First-principles data

polar orthorhombic HfO2 (space group Pca21), substitutional tantalum impurity at the hafnium site (Ta_{Hf}), spin magnetic moments of 2 and 1 μB in charge states -1 and -2, respectively
functional: DFT-r2SCAN
remark: one charge is never the lowest (negative U)
mass-weighted displacement ΔQ between the charge states (-1/-2): 9.02 amu^½ Å
largest displacement of an atom between the charge states (-1/-2): 0.57 Å